DFT results

We ran HISS+SOC on Pb3CdSn2S6 (space group C2/m) and found that its calculated E_g^dir is 0.605 eV.

When SnGeS4 (space group #82) is calculated with DFT-r2SCAN, the average volume per atom is 26.5 Å3/atom.

We ran r2SCANh on SrTa2O6 (strontium metatantalate) (space group #123) and found that its calculated VBM–CBM gap is 3.40 eV. In experiments on SrTa2O6 (orthorhombic, Pnma), the band gap is 4.4 eV.

We ran SOGGA on FeCa2N2 (space group #12) (remark: not the ground state) and found that its average volume per atom is 14.7 Å3/atom.

When Ta3NbMo2 (space group P4/mmm) is calculated with DFT-PBEsol, the elastic stiffness coefficient c33 is 328.2 GPa, the elastic stiffness coefficient c44 is 55.23 GPa, the Poisson's ratio (Hill) is 0.368, the polycrystalline longitudinal sound velocity is 4.763 km/s, the aggregate shear-wave velocity V_S is 2.175 km/s and the Θ_D (elastic) is 285.5 K.

We ran DFT-PBEsol on Ga2Te5 (digallium pentatelluride) (space group #87) and found that its ΔE_f is -0.21 eV/atom.

We ran DFT-PBEsol on AlHg2KS4 (space group #23) (under 1.5 GPa) and found that its minimum optical phonon frequency ω_min at the Γ point (imaginary modes negative) is 40.66 cm⁻¹, its average electronic part of the relative permittivity is 6.192 and its polarization-averaged long-wavelength refractive index is 2.488.

We ran DFT-PBEsol on Zn2AsBr (space group #122) (lattice fixed to that of Zn2PBr) and found that its minimum optical phonon frequency ω_min at the Γ point (imaginary modes negative) is 39.18 cm⁻¹, its average electronic part of the relative permittivity is 7.595 and its polarization-averaged long-wavelength refractive index is 2.756.